r²SCAN run on Rb2Sb2OF10 (P21/c) finished: electron density of states mass = 0.84 m_e, effective density of conduction states at 300 K = 1.9e+19 per cm³, distance to the next conduction band = 0.21 eV, hole density of states mass = 36 m_e, effective density of valence states at 300 K = 5.4e+21 per cm³, distance to the next valence band = 0.00 eV
r²SCAN run on RbS2AtO8 (C2/m) finished: electron density of states mass = 12 m_e, effective density of conduction states at 300 K = 9.9e+20 per cm³, distance to the next conduction band = 0.44 eV, hole mass = 8.1 m_e, hole density of states mass = 12 m_e, effective density of valence states at 300 K = 9.8e+20 per cm³
r²SCAN run on KBeAcF6 (P21/m) finished: electron density of states mass = 0.55 m_e, effective density of conduction states at 300 K = 1e+19 per cm³, distance to the next conduction band = 1.19 eV, hole mass = 7.3 m_e, hole density of states mass = 12 m_e, effective density of valence states at 300 K = 1.1e+21 per cm³
r²SCAN run on LaMoO4F (P21/c) finished: electron density of states mass = 6.5 m_e, effective density of conduction states at 300 K = 4.1e+20 per cm³, distance to the next conduction band = 0.00 eV, hole mass = 5.7 m_e, hole density of states mass = 7.6 m_e, effective density of valence states at 300 K = 5.3e+20 per cm³
r²SCAN run on Li2SrGeO2S2 (C2) finished: electron density of states mass = 0.45 m_e, effective density of conduction states at 300 K = 7.6e+18 per cm³, distance to the next conduction band = 1.53 eV, hole mass = 5.4 m_e, hole density of states mass = 8.5 m_e, effective density of valence states at 300 K = 6.2e+20 per cm³
r²SCAN run on Tl3Zn2PdF9 (P-3m1) finished: electron density of states mass = 8.3 m_e, effective density of conduction states at 300 K = 5.9e+20 per cm³, distance to the next conduction band of its spin = 0.09 eV, hole mass = 1.7 m_e, hole density of states mass = 3.1 m_e, effective density of valence states at 300 K = 1.4e+20 per cm³
r²SCAN+rVV10 run on YSiTe3 (P-31m) finished: electron density of states mass = 0.97 m_e, effective density of conduction states at 300 K = 2.4e+19 per cm³, distance to the next conduction band = 0.89 eV, hole mass = 0.78 m_e, hole density of states mass = 2.7 m_e, effective density of valence states at 300 K = 1.1e+20 per cm³
r²SCAN+rVV10 run on KLiTcBr6 (P-31c) finished: electron density of states mass = 10 m_e, effective density of conduction states at 300 K = 8e+20 per cm³, distance to the next conduction band of its spin = 0.00 eV, hole mass = 18 m_e, hole density of states mass = 9.7 m_e, effective density of valence states at 300 K = 7.6e+20 per cm³
r²SCAN+rVV10 run on Li2Ba2AsP (P-6m2) finished: electron density of states mass = 1.3 m_e, effective density of conduction states at 300 K = 3.7e+19 per cm³, distance to the next conduction band = 0.27 eV, hole mass = 0.58 m_e, hole density of states mass = 1.1 m_e, effective density of valence states at 300 K = 2.9e+19 per cm³
r²SCAN+rVV10 run on YBi3Te6 (P21/m) finished: electron density of states mass = 2.2 m_e, effective density of conduction states at 300 K = 8.2e+19 per cm³, distance to the next conduction band = 0.01 eV, hole mass = 0.77 m_e, hole density of states mass = 0.92 m_e, effective density of valence states at 300 K = 2.2e+19 per cm³
r²SCAN+rVV10 run on CaTmInCl6 (P-31c) finished: electron density of states mass = 3.0 m_e, effective density of conduction states at 300 K = 1.3e+20 per cm³, distance to the next conduction band = 0.00 eV, hole mass = 1.0 m_e, hole density of states mass = 0.99 m_e, effective density of valence states at 300 K = 2.5e+19 per cm³
r²SCAN run on K4Sc3RuO8 (R-3m) finished: electron density of states mass = 12 m_e, effective density of conduction states at 300 K = 1.1e+21 per cm³, distance to the next conduction band of its spin = 1.18 eV, hole mass = 5.5 m_e, hole density of states mass = 6.2 m_e, effective density of valence states at 300 K = 3.9e+20 per cm³